We ran RPBE//rev-vdW-DF2 on the reaction 1/2 Co2(CO)8(g) + 2 SiH4(g) → CoSi2(s) + 4 CO(g) + 4 H2(g) (remark: this method missed its lab check, putting depositions too far uphill) and found that its reaction energy without zero-point or thermal corrections is 1.40 eV, its reaction Gibbs energy at 200 °C with all gaseous species at partial pressures of 1 bar is -2.27 eV, its reaction Gibbs energy at 300 °C with all gaseous species at partial pressures of 1 bar is -2.96 eV and its reaction Gibbs energy at 400 °C with all gaseous species at partial pressures of 1 bar is -3.65 eV.

We ran LAK on fcc lanthanum in Fm-3m (cell and coordinates from the r²SCAN meta-GGA) (remark: the structure isn't fully relaxed; the lattice has imaginary phonons at 295 K in one or more functionals) and found that its ⟨vF⟩ is 4.90 ×10⁵ m/s.

We ran transition-state theory on optB88-vdW//r²SCAN+rVV10 (no better than guessing on published processes) on the initial uptake of HfCl4 after the inhibitor butanethiol (100 Pa; a layer with a one-molecule gap in each cell wherever it stays) on OH-terminated Cu2O(100) (5.6 bridging groups per nm², a model for native Cu oxide) relative to OH-terminated amorphous SiO2 (4.1 groups per nm²) (10 Pa precursor partial pressure) (remark: r2SCAN+rVV10 missed its lab check on sticking probabilities; first steps on ideal surfaces, not a film's selectivity; one patch of a glass that a learned potential made; the limits are for a further step that takes 1 s or no time; the slab has a lower form; this approach missed its lab check on selectivity) and found that its log₁₀ of uptake rate on oxidized Cu over SiO2 (lower limit, 150 °C) is -12.5, its log₁₀ of uptake rate on oxidized Cu over SiO2 (lower limit, 250 °C) is -10.9, its log₁₀ of uptake rate on oxidized Cu over SiO2 (lower limit, 350 °C) is -9.8, its upper limit of the base-10 logarithm of the uptake rate on oxidised copper relative to SiO2 at 150 °C is -10.6, its upper limit of the base-10 logarithm of the uptake rate on oxidised copper relative to SiO2 at 250 °C is -9.4 and its upper limit of the base-10 logarithm of the uptake rate on oxidised copper relative to SiO2 at 350 °C is -8.5.

When C replacing O paired with Mg replacing Zr in monoclinic zirconium dioxide (charge +2, on the O site with 3 Zr at 2.05 to 2.16 Å, atom: C with 2 O at 1.31 to 1.34 Å, 1 Mg at 2.35 Å and 2 Zr at 2.43 to 2.65 Å, part of the defect) is calculated with PBEsol ΔSCF on r²SCAN geometries (remark: such values missed their lab check; less sure, as charge may have moved towards the hole), the C 1s core-level shift with respect to the carbon interstitial in the +4 charge state is -3.34 eV.

We ran dielectric-dependent r²SCAN hybrid on r²SCAN geometries on interstitial Si at the 90° Shockley partial in silicon (Si) in Fd-3m (Burgers vector 1/6⟨112⟩, line along ⟨110⟩, glide plane (111), core structure: glide set, with the double-period reconstruction, one defect per 15.4 Å of line) (remark: the same calculation in r2SCAN missed its lab check) and found that its Eb to the dislocation (Eb > 0 attractive), EF at midgap, q_core = 0, q_bulk = +2 is 2.12 eV.

We ran harmonic transition-state theory on optB88-vdW//rev-vdW-DF2 on the Al(C2H5)2 + TaBr5 → Al(C2H5)2Br + TaBr4 reaction with all species adsorbed on Al-terminated Al3Ta(110) (remark: the same calculation in rev-vdW-DF2 missed its lab check on barriers; a lower minimum lies just before the saddle) and found that its log10 of the forward reaction rate per site in s⁻¹ at unit coverages and 200 °C is 12.0, its log10 of the forward reaction rate per site in s⁻¹ at unit coverages and 300 °C is 11.9 and its log10 of the forward reaction rate per site in s⁻¹ at unit coverages and 400 °C is 11.8.

We ran hybrid DFT (HSE06) on oxygen vacancy with incorporated hydrogen near the interface between amorphous HfO2 and the amorphous In3GaZn2O8 beneath it (0.1 Å from interface 1 on the amorphous HfO2 side) (remark: one site in one model; one charge is only metastable; the passivant doesn't stay bonded at the defect; includes a wider rearrangement of the stack; this method missed its lab check) and found that its (+3/+2) charge transition level above the VBM of amorphous In3GaZn2O8 is 3.38 eV.

When monoclinic P21/c Hf0.5Zr0.5O2 doped with 6.25% Ti on the cation sites (epitaxial constraint: polar phase (111), biaxial strain -1%, orientation of lowest energy for this phase, 1 SQS, Hf15Zr15Ti2O64) is calculated with r²SCAN+rVV10 (remark: the monoclinic phase is strongly distorted), the effective number of nearest neighbors of Ti is 5.3, the average bond length of Ti is 1.958 Å, the effective number of nearest neighbors of Hf is 6.4, the average bond length of Hf is 2.114 Å, the effective number of nearest neighbors of Zr is 6.2 and the average bond length of Zr is 2.121 Å.

We ran transition-state theory on optB88-vdW//r²SCAN+rVV10 on the reaction Mo(MeCp)(CO)2(NO) → O* + C8H7MoNO2* (Mo(MeCp)(CO)2(NO) = dicarbonyl(methylcyclopentadienyl)(nitrosyl)molybdenum) at a full inhibitor layer of acetic acid (bound by AcOH → C2H3O2* + ½ H2; 5.6 per nm²), less one molecule per cell, on TiN(100) (clean surface) (1.78 nm² slab cell, gas phase at 10 Pa) (remark: not checked against measurements; its electronic state is in doubt; with estimated vibrations) and found that its Ea(from adsorbed state, 250 °C) in the Arrhenius rate law is 0.53 eV, its log10 of the first-order rate constant for reaction of the adsorbed species, in s⁻¹, at 250 °C is 8.0 and its log10(k_rev/s⁻¹) at 250 °C is -3.3.

We ran HSE06 ΔSCF on r²SCAN geometries on Si replacing Al paired with a N interstitial in wurtzite aluminum nitride (charge 0, atom: N with 1 N at 1.47 Å, 1 Si at 1.65 Å and 3 Al at 2.02 to 2.15 Å, part of the defect) (remark: such values missed their lab check) and found that its N 1s binding energy shift with respect to the pristine bulk is 0.64 eV.

We ran r²SCAN+rVV10 on a free-standing HfO2 slab (parent phase: monoclinic P21/c, orientation: (-111), cation layers: 6) (clean surfaces, 1 Ba substituting for Hf and 1 O vacancy per 44 Å² cell, dopants in the surface cation layer) (remark: not checked against measurements) and found that its solution energy (taking up rock-salt BaO and giving off monoclinic HfO2) is -1.147 eV per Ba and its E_vac offset change vs. undoped film (dopant-side face − far face) is -1.91 eV.

When an O vacancy–NH complex near the amorphous SiO2/amorphous InGaZnO4 interface (model 2) (3.2 Å from interface 1 on the amorphous InGaZnO4 side) is calculated with hybrid DFT (HSE06) (remark: one site in one model; the passivant doesn't stay bonded at the defect; this method missed its lab check), the isotropic N-14 hyperfine coupling constant of the atom with the largest spin density, charge state +1 is 34.7 MHz.

When F diffusing interstitially in copper dialuminide (CuAl2) in I4/mcm (fastest direction: [001]) is calculated with r²SCAN+rVV10 + harmonic transition-state theory on rescaled r²SCAN geometries and vibrations (remark: not checked against measurements), the base-10 logarithm of the diffusivity D (m²/s) at 100 °C is -9.8, the base-10 logarithm of the diffusivity D (m²/s) at 400 °C is -8.2, the base-10 logarithm of the diffusivity D (m²/s) at 800 °C is -7.4, the activation energy for diffusion from the Arrhenius slope at 400 °C is 0.27 eV and the log10 of the diffusion pre-exponential factor D0 (m²/s) at 400 °C is -6.1.

We ran HSE06 on r²SCAN geometries on an O atom (neighbours Ga at 1.83 Å (which has 4 O), In at 2.10 Å (5 O), In at 2.13 Å (5 O); 3.0 Å from the defect) at an O vacancy holding one H (charge +1; as H on metal; the missing O was bonded to 3 In and 1 Ga; nearest metals Ga at 1.7 Å, In at 2.2 Å, In at 2.5 Å, Ga at 3.3 Å and In at 3.4 Å) in indium gallium oxide (amorphous, 3 In per 1 Ga) (remark: such values missed their lab check; a learned potential made the glass) and found that its ¹⁷O C_Q is 4.75 MHz and its EFG asymmetry parameter η is 0.30.

When an O atom (bonded to 1 In, 1 Ga and 2 Zn; 2.90 Å from the defect) at an O vacancy holding one H (charge +1; as H on metal; the missing O was bonded to 2 In and 1 Ga; nearest metals Ga at 1.8 Å, In at 2.2 Å, In at 2.4 Å, Ga at 3.4 Å and Zn at 3.5 Å) in amorphous In-Ga-Zn oxide (In:Ga:Zn = 3:1:2) is calculated with LAK on r²SCAN geometries (remark: such values missed their lab check; a learned potential made the glass), the ¹⁷O C_Q is -2.72 MHz.

We ran dielectric-dependent range-separated hybrid r²SCAN on vacancy–substitutional complex V_Se–Nb_Mo in a freestanding 2H-MoSe2 sheet (remark: the defect holds the carrier little better than the perfect sheet does; such values missed their lab check) and found that its (2−/−) defect level above the top of the valence band is 2.62 eV, its (2−/−) defect level below the bottom of the conduction band is -0.18 eV and its ε(-1/-2) − E_vac is -3.37 eV.